DFT results

Compound  Symmetry  Functional  Remark  V/N [Å³ per atom]
trigonal Co1 Cu1  P3m1, trigonal  optB88-vdW  -  11
Mn2FeSi  Fm-3m  SevenNet-l3i5 (machine-learned potential)  not the ground state  11